Simulation summary

- NH3 adsorbed on bare Cu(111), coverage 1.14 per nm², intact: RPBE (remark: the same calculation in r2SCAN+rVV10 missed its lab check) adsorption energy (negative if bound) -0.28 eV
- Ir(EtCp)(chd) adsorbed on Ir(211) precovered with 1.6 (EtCp) per nm², 1.82 nm² cell, chd: 1,3-cyclohexadiene: r2SCAN+rVV10//rev-vdW-DF2 (remark: the same calculation in rev-vdW-DF2 missed its lab check on clean surfaces) adsorption energy (negative if bound) -3.62 eV
- Si(OEt)4 adsorbed on amorphous Si3N4 with 4.3 NH2 and 4.3 NH per nm², coverage 0.86 per nm², intact: rev-vdW-DF2//r2SCAN+rVV10 (remark: not checked against measurements; one small patch, and a learned potential made the glass; the surface is metastable, as it has a lower form) adsorption energy (negative if bound) -0.84 eV
- hexafluorobutadiene adsorbed on Si(110), with one H on each top Si atom, coverage 0.80 per nm², intact: r2SCAN+rVV10 (remark: not checked against measurements) adsorption energy (negative if bound) -0.33 eV
- ZnEt2 adsorbed on fluorinated rutile TiO2(110), with 5.2 terminal F and 5.2 bridging F per nm², coverage 0.87 per nm², intact: rev-vdW-DF2//r2SCAN+rVV10 (remark: not checked against measurements; the program warned about an electronic state; the gap nearly closes, so it's sensitive to the cell and method; depends on the slab's thickness; the surface is metastable, as it has a lower form; at best metastable, as a reacted form is lower in r2SCAN+rVV10) adsorption energy (negative if bound) -1.08 eV
- N2O/Ni(111): optB88-vdW//rev-vdW-DF2 (remark: the same calculation in rev-vdW-DF2 missed its lab check) adsorption energy (negative if bound) -0.61 eV, formation energy (against NH3(g), H2O(g) and H2(g)) 3.68 eV
- HfCl4 adsorbed on aminated monoclinic HfO2(001), with 3.8 bridging NH2 and 3.8 bridging OH per nm², coverage 0.95 per nm², intact: RPA+rSE@PBEsol//r2SCAN+rVV10 (remark: not checked against measurements; the surface is metastable, as it has a lower form) adsorption energy (negative if bound) -2.46 eV
- HfF4 on a-SiO2 with 4.1 F per nm², coverage 0.69 per nm², intact: r2SCAN+rVV10 (remark: not checked against measurements; one small patch, and a learned potential made the glass; the surface is metastable, as it has a lower form) adsorption energy (negative if bound) -0.80 eV
- H2 adsorbed on Mo(110) in the presence of 2.3 preadsorbed ethylbenzene molecules per nm², 1.75 nm² cell, PhEt: ethylbenzene: RPBE//rev-vdW-DF2 (remark: the same calculation in rev-vdW-DF2 missed its lab check on clean surfaces; it may split as it lands) adsorption energy (negative if bound) -0.20 eV
- AlEt3 adsorbed on hydroxylated monoclinic ZrO2(-111), with 4.5 bridging OH per nm², coverage 0.75 per nm², intact: HSE06-D3//r2SCAN+rVV10 (remark: not checked against measurements; counts from the monomer, though the vapour can be largely dimers; a bond of the surface opens) adsorption energy (negative if bound) -2.46 eV
- adsorbed Mo(CO)6 on a hydroxylated wurtzite ZnO(10-10) slab with 3.0 terminal OH, 3.0 bridging OH and 3.0 H2O per square nanometre, coverage 0.75 per nm², intact: HSE06-D3//r2SCAN+rVV10 (remark: not checked against measurements) adsorption energy (negative if bound) -0.58 eV
- SiHF3/Rh(211): optB88-vdW//rev-vdW-DF2 (remark: the same calculation in rev-vdW-DF2 missed its lab check; some starts fell apart, so it may be short-lived) adsorption energy (negative if bound) -0.31 eV, formation energy (against HF(g), SiH4(g) and H2(g)) -4.37 eV
- AsH3 on a Si0.5Ge0.5(100) slab with Si-bound OH and Ge-bound H on each dimer, on alternating sides of the row, coverage 0.82 per nm², intact: rev-vdW-DF2//r2SCAN+rVV10 (remark: not checked against measurements; one random arrangement of the alloy) adsorption energy (negative if bound) -0.25 eV
- C2H2* on Si-terminated CoSi2(111): rev-vdW-DF2 (remark: this method missed its lab check) adsorption energy (negative if bound) -2.49 eV, formation energy (against CH4(g) and H2(g)) 2.02 eV
- acetone adsorbed on TiN(111), with a full layer of O in the places of the next N, and H on one O in three, coverage 1.08 per nm², intact: vdW-DF2 (remark: not checked against measurements; an idealized termination) adsorption energy (negative if bound) -0.60 eV
- atomic H adsorbed on fluorinated α-Al2O3(1-102), with 8.2 terminal F and 8.2 bridging F per nm², coverage 0.82 per nm²: rev-vdW-DF2//r2SCAN+rVV10 (remark: not checked against measurements; the surface is metastable, as it has a lower form) adsorption energy (negative if bound) -0.07 eV, adsorption energy (against half a free H2 molecule) 2.35 eV
- NbI3* on Si-terminated NbSi2(10-12): optB88-vdW//rev-vdW-DF2 (remark: the same calculation in rev-vdW-DF2 missed its lab check; the surface itself rearranges) adsorption energy (negative if bound) -4.96 eV, formation energy (against Nb(s), HI(g) and H2(g)) -5.37 eV
- adsorbed atomic Br on substrate-free monolayer MoS2, coverage 0.72 per nm²: ωB97M-V//r2SCAN+rVV10 (remark: not checked against measurements) adsorption energy (negative if bound) -0.35 eV, adsorption energy (against half a free Br2 molecule) 0.67 eV
- Si2Cl6/bixbyite-Y2O3(111) (clean surface), coverage 0.52 per nm², intact: rev-vdW-DF2//r2SCAN+rVV10 (remark: not checked against measurements; at best metastable, as a reacted form is lower in r2SCAN+rVV10) adsorption energy (negative if bound) -2.11 eV
- CO2 on θ = 0.25 ML O (hcp hollows, 2×2) on Ru(0001), coverage 0.99 per nm², intact: vdW-DF2 (remark: not checked against measurements) adsorption energy (negative if bound) -0.27 eV
- BH3/Ge(100)-p(2×2), clean surface with buckled dimers, coverage 0.78 per nm², intact: rev-vdW-DF2//r2SCAN+rVV10 (remark: the same calculation in r2SCAN+rVV10 missed its lab check; counts from the monomer, though the vapour can be largely dimers) adsorption energy (negative if bound) -1.19 eV
- CH3C(CH2)CH3 adsorbed on Al/Sc-terminated Al3Sc(111): r2SCAN+rVV10//rev-vdW-DF2 (remark: the same calculation in rev-vdW-DF2 missed its lab check) adsorption energy (negative if bound) -0.67 eV, formation energy (against CH4(g) and H2(g)) 3.03 eV
- SiF2 adsorbed on Si-terminated C49-TiSi2(021) (axes a < c < b): RPBE//rev-vdW-DF2 (remark: the same calculation in rev-vdW-DF2 missed its lab check) adsorption energy (negative if bound) -1.52 eV, formation energy (against HF(g), SiH4(g) and H2(g)) -2.41 eV
- SiH2(NMe2)2 adsorbed on bare RuAl(110), coverage 1.00 per nm², intact: vdW-DF2 (remark: the same calculation in r2SCAN+rVV10 missed its lab check; at best metastable, as a reacted form is lower in r2SCAN+rVV10) adsorption energy (negative if bound) -0.46 eV
- Al(C2H5)3 adsorbed on Al/Ni-terminated NiAl(110) precovered with 1.8 (Cp) per nm², 1.64 nm² cell: RPBE//rev-vdW-DF2 (remark: the same calculation in rev-vdW-DF2 missed its lab check on clean surfaces) adsorption energy (negative if bound) 0.53 eV
- WCl5 adsorbed on Si-terminated tetragonal WSi2(112) precovered with 14.5 Si per nm², 1.24 nm² cell: r2SCAN+rVV10//rev-vdW-DF2 (remark: the same calculation in rev-vdW-DF2 missed its lab check on clean surfaces; the search may have missed a lower arrangement of the layer) adsorption energy (negative if bound) -3.24 eV, change in adsorption energy from the clean surface (positive if weaker) -0.04 eV
- NbCl5 adsorbed on the bare (0001) facet of Co, coverage 1.19 per nm², intact: r2SCAN+rVV10 (remark: this method missed its lab check) adsorption energy (negative if bound) -3.65 eV
- SiH4 adsorbed on a free sheet of graphene, coverage 0.77 per nm², intact: RPBE-D3//r2SCAN+rVV10 (remark: not checked against measurements) adsorption energy (negative if bound) -0.20 eV
- atomic Cl adsorbed on hydroxylated bixbyite In2O3(111), with 3.4 bridging OH per nm², coverage 0.56 per nm²: HSE06-D3//r2SCAN+rVV10 (remark: not checked against measurements; the program warned about an electronic state; a self-trapped state could be lower; the gap nearly closes, so it's sensitive to the cell and method) adsorption energy (negative if bound) -0.85 eV, adsorption energy (against half a free Cl2 molecule) 0.46 eV
- Cu(dmap)2 adsorbed on Al-terminated θ-CuAl2(001) precovered with 21.9 Cu per nm², 1.83 nm² cell, dmap: 1-dimethylamino-2-propoxide: rev-vdW-DF2 (remark: this method missed its lab check on clean surfaces; the surface itself rearranges; a bond is so stretched that an adsorbate may be little more than its pieces; the layer has a lower arrangement that the search missed; the layer is metastable) adsorption energy (negative if bound) -4.19 eV
- Hf(NMe2)4 adsorbed on bare rutile SnO2(110), coverage 0.78 per nm², intact: RPBE-D3//r2SCAN+rVV10 (remark: not checked against measurements; the gap nearly closes, so it's sensitive to the cell and method; depends on the slab's thickness) adsorption energy (negative if bound) -3.30 eV
- cyclo[C(CH2CH3)(SiI3)CHCHCHCH] on Si-terminated IrSi(011) (axes b < a < c): optB88-vdW//rev-vdW-DF2 (remark: the same calculation in rev-vdW-DF2 missed its lab check) adsorption energy (negative if bound) -1.87 eV, formation energy (against CH4(g), SiH4(g), HI(g) and H2(g)) 3.02 eV